PBEsol run on CsK3Ta3BiO12 (space group R-3m) (remark: doubtful) finished: directionally averaged hole effective mass (harmonic mean) = 1.437 m0
SCAN+rVV10 run on CuNiPtMo9 (space group P4mm, No. 99) finished: N(E) within ~0.4 eV of EF = 0.717 states/eV per atom